GGA-PBE predicts that the MnCo2(0001) surface (P-3m1, trigonal) (t_film = 5.9 Å) (remark: doubtful: it includes the strain energy of another functional's geometry) has a surface formation energy of 2.15 J/m^2.
MACE-MPA-0 (machine-learned potential) gives the HfZrO4(100) surface (Pmmn, orthorhombic) (t_film = 8.9 Å) a surface formation energy of 1.31 J/m^2.
PET-OMAD-S+D3(BJ) (machine-learned potential) predicts that the NaAgO(110) surface (I4/mmm, tetragonal) (t_film = 13.2 Å) has a surface formation energy of 0.64 J/m^2.
WC gives the GaAlAs2(11-20) surface (P3m1, trigonal) (t_film = 8.0 Å) (remark: doubtful: it includes the strain energy of another functional's geometry) a surface formation energy of 0.69 J/m^2.